TlS (R-3m): calculated and measured properties

### Band gap
| source | value | notes |
|---|---|---|
| DFT (r2SCAN) | 0.00 eV | calculated |
| r²SCAN+rVV10 | 0.00 eV | calculated |
| hybrid DFT (HSE06) | 0.00 eV | calculated |
| experiment | 1.0 eV | optical gap, α-NaFeO2 type, normal conditions, approximate, optical absorption |

### Bulk modulus
| source | value | notes |
|---|---|---|
| r²SCAN+rVV10 | 49.7 GPa | calculated |
| experiment | 47.5 GPa | α-NaFeO2 type (TlS II), polycrystal, 298 K, high-pressure X-ray diffraction |